{"compound": "titanium zirconium molybdenum carbide (TiZr₃Mo₂C₃)", "space_group": "No. 156", "method": "optPBE-vdW", "volume per atom [A^3/atom]": 15.0}
{"compound": "strontium tin oxide (Sr₂SnO₄)", "space_group": "No. 64", "method": "SevenNet-0 (machine-learned potential)", "volume per atom [A^3/atom]": 15.4}
{"compound": "calcium iridium iron germanide (CaIrFeGe₂)", "space_group": "No. 22", "method": "r2SCAN", "volume per atom [A^3/atom]": 17.6}
{"compound": "cesium silver rhodium chloride (Cs₂AgRhCl₆)", "space_group": "No. 164", "system": "under biaxial strain of +2% in the (101̄0) plane", "method": "PBEsol", "volume per atom [A^3/atom]": 29.5}